BaRh$_4$P$_2$ (P4$_2$/mnm, tetragonal) was studied in r²SCAN, where its interband ε2 (0.5 eV) equals 50, its interband ε2 (0.75 eV) equals 33, its interband ε2 (1 eV) equals 30, its interband ε2 (1.25 eV) equals 36, its interband ε2 (1.5 eV) equals 35 and its interband ε2 (2 eV) equals 23.

Within r²SCAN, Ir$_4$ZnAl$_3$ (R$\bar{3}$m, rhombohedral) is found to have an interband ε2 (3 eV) of 11 and an interband ε2 (5 eV) of 7.4.

Within r²SCAN, SrCaInGa (F-43m) is found to have an interband ε2 (0.5 eV) of 29, an interband ε2 (0.75 eV) of 17, an interband ε2 (1 eV) of 14, an interband ε2 (1.25 eV) of 19, an interband ε2 (1.5 eV) of 17 and an interband ε2 (2 eV) of 8.3.

Within r²SCAN, V$_4$W$_2$Al$_3$C$_3$ (C2/c, monoclinic) is found to have an interband ε2 (0.5 eV) of 55, an interband ε2 (0.75 eV) of 26, an interband ε2 (1 eV) of 18, an interband ε2 (1.25 eV) of 16, an interband ε2 (1.5 eV) of 19 and an interband ε2 (2 eV) of 13.

CaPd$_2$As$_2$ (P4/nmm, tetragonal) was studied in r²SCAN, where its interband ε2 (3 eV) equals 6.3 and its interband ε2 (5 eV) equals 6.4.

Within r2SCAN+rVV10, Sr2Rh3AgBi4 (P-4m2) is found to have an interband ε2 (0.5 eV) of 60, an interband ε2 (0.75 eV) of 38, an interband ε2 (1 eV) of 28, an interband ε2 (1.25 eV) of 20, an interband ε2 (1.5 eV) of 14 and an interband ε2 (2 eV) of 9.2.

YHf$_3$Pd$_{12}$ (P4/mmm, tetragonal) was studied in r²SCAN, where its interband ε2 (3 eV) equals 24 and its interband ε2 (5 eV) equals 9.0.

Within r²SCAN, Cu$_5$Zn$_4$ (I4/mmm, tetragonal) is found to have an interband ε2 (0.5 eV) of 28, an interband ε2 (0.75 eV) of 8.2, an interband ε2 (1 eV) of 4.4, an interband ε2 (1.25 eV) of 1.9, an interband ε2 (1.5 eV) of 1.1 and an interband ε2 (2 eV) of 2.3.